Mo3CP2 (R32), molybdenum-site tantalum, 8.33% Ta doping; vdW-DF; density of states within about 0.4 eV of the Fermi level: 0.409 states/eV per atom
NiTi2 (Fm-3m), neutral vacant nickel site, 24-site supercell; DFT (PBEsol); mean outward shift of the defect site's first shell of neighbours: -0.092 Å; largest shift of a host atom: 0.092 Å